Computed values

tetragonal Ni$_2$AuZn [#139] was studied in DFT (PBEsol), where its lowest ω$_{opt}$(Γ) (< 0 if imaginary) equals 138.2 cm-1. cubic TiIrCu$_4$ [#216] was studied in HSE06 hybrid DFT, where its lowest ω$_{opt}$(Γ) (< 0 if imaginary) equals 82.21 cm-1.